Calculated properties

CaLaPd2P2 (P63/mmc) by r2SCAN → field gradient Vzz (Ca) -0.95 ×10²¹ V/m², field gradient's asymmetry (Ca) 0.00, quadrupole coupling size (Ca) 0.934 MHz, highest NQR line (Ca) 0.200 MHz, field gradient Vzz (La) -1.24 ×10²¹ V/m², field gradient's asymmetry (La) 0.00
orthorhombic TlRhNpSe3 (Cmcm, #63) by r2SCAN+rVV10 → magnetic moment 0.0 μB/atom
tetragonal Ba2Ga3Al4Ge (P-4m2, #115) by r2SCAN → mean Bader charge (Ba) 1.19 e, mean Bader charge (Ga) -1.43 e, mean Bader charge (Al) 0.85 e, mean Bader charge (Ge) -1.48 e
monoclinic MoCoPt6 (C2/m, #12) by r2SCAN → electrons per atom (filled shells, Mo 4d) 5.1, band centre from the Fermi level (filled shells, Mo 4d) -3.40 eV, electrons per atom (filled shells, Co 3d) 7.5, band centre from the Fermi level (filled shells, Co 3d) -2.72 eV, electrons per atom (filled shells, Pt 5d) 8.9, band centre from the Fermi level (filled shells, Pt 5d) -3.68 eV